Computed values

Task: estimate the BEEF-vdW on rev-vdW-DF2 geometries result for an ordered monolayer of the sulfonic acid C6H6O3S (R-SO3H → RSO3* + ½ H2, R = phenyl) on bare Cu(111) substrate (grafting density 5.21 molecules/nm², 2 per simulation cell) (remark: this kind of calculation missed its lab check; such changes were mostly too negative).
Answer: coating-induced work function change -1.71 eV

Q: What does r2SCAN on r2SCAN+rVV10 geometries give for a surface Ru atom (bonded to 9 Ru, and to Cl and Al of the adsorbate; level with the adsorbate-free surface's top heavy atom) beside reacted AlCl3 (split into AlCl2 (on Ru) and Cl (on Ru)) on adsorbate-free Ru(0001) (adsorbed at a surface density of 0.99 × 10¹⁴ per cm²) (remark: other products may be lower)?
A: The ground-state partial charge on Ru from Bader analysis is 0.07 e and the q_Bader(Ru) with the core hole (hole charge included) is -0.21 e.